crystal & symmetry & method & remark & result \\
\hline
CuPdO2 & Pmm2 & r2SCAN meta-GGA & - & largest atomic moment 0.58 μB; magnetisation 0.00 T; size of the spin polarisation at Fermi level 0.00 %; lead of parallel spins over the best other order -19 meV per magnetic atom \\
In$_2$GaVO$_6$ & P$\bar{6}$m2 & r2SCAN meta-GGA & the magnetic order is undecided & largest atomic moment 1.47 μB; magnetisation 0.20 T; lead of parallel spins over the best other order 0.0 meV per magnetic atom \\
Cu3CdMnSbO6 & C2 & r2SCAN+U & - & largest atomic moment 4.28 μB; magnetisation 0.00 T; lead of parallel spins over the best other order -1 meV per magnetic atom \\
TaMn$_7$Ni$_8$As$_8$ & Pmm2 & r2SCAN meta-GGA & - & largest atomic moment 3.89 μB; magnetisation 0.97 T; size of the spin polarisation at Fermi level 100 %; lead of parallel spins over the best other order 23 meV per magnetic atom \\
Ti$_2$Po & P4/nmm & r2SCAN meta-GGA & - & largest atomic moment 1.53 μB; magnetisation 0.00 T; size of the spin polarisation at Fermi level 0.00 %; lead of parallel spins over the best other order -80 meV per magnetic atom \\
LiMnSb & P4/nmm & r2SCAN+rVV10 & - & largest atomic moment 4.00 μB; magnetisation 0.00 T; lead of parallel spins over the best other order -318 meV per magnetic atom \\
Co$_3$MnSe$_4$ & P2/m & r2SCAN+rVV10 & the magnetic order is undecided & largest atomic moment 4.00 μB; magnetisation 0.36 T; size of the spin polarisation at Fermi level 98 %; lead of parallel spins over the best other order -3 meV per magnetic atom \\
Sc$_7$N & P$\bar{3}$m1 & r2SCAN meta-GGA & the magnetic order is undecided & largest atomic moment 0.56 μB; magnetisation 0.23 T; size of the spin polarisation at Fermi level 21 %; lead of parallel spins over the best other order -1 meV per magnetic atom \\
MgVSe2 & Pmma & r2SCAN+rVV10 & - & largest atomic moment 2.43 μB; magnetisation 0.00 T; lead of parallel spins over the best other order -177 meV per magnetic atom \\
Cr$_8$B & Cmcm & r2SCAN meta-GGA & - & largest atomic moment 2.44 μB; magnetisation 0.00 T; size of the spin polarisation at Fermi level 0.00 %; lead of parallel spins over the best other order -216 meV per magnetic atom \\
CuMgAuO2 & P21/c & r2SCAN meta-GGA & - & largest atomic moment 0.60 μB; magnetisation 0.00 T; size of the spin polarisation at Fermi level 0.00 % \\
Ga₆Fe₆Dy & Immm & r2SCAN meta-GGA & 4f moments left out & largest atomic moment 2.45 μB; magnetisation 0.83 T; size of the spin polarisation at Fermi level 47 %; lead of parallel spins over the best other order 28 meV per magnetic atom \\